{"compound": "elementary step RhCl(PF₃)* + * → Rh(PF₃)* + Cl* on Rh(211)", "method": "rev-vdW-DF2", "stretched Rh-Cl bond length in the TS geometry (bond breaking) [Å]": 2.57, "ν‡ (magnitude of the imaginary frequency, fixed slab) [1/cm]": 34, "q_Bader(ads) at the TS [e]": -0.36, "change in forward activation energy on including zero-point energy [eV]": -0.01}
{"compound": "reaction RhCl(PF3)2* + Si* → Rh(PF3)2* + SiCl* on Si-terminated MnP-type RhSi(011) (axes b < a < c)", "method": "rev-vdW-DF2", "stretched Rh-Cl bond length in the TS geometry (bond breaking) [Å]": 2.55, "Cl-Si bond length in the transition state (forming bond) [Å]": 2.71, "ν‡ (magnitude of the imaginary frequency, fixed slab) [1/cm]": 74, "q_Bader(ads) at the TS [e]": -0.23, "change in forward activation energy on including zero-point energy [eV]": -0.01}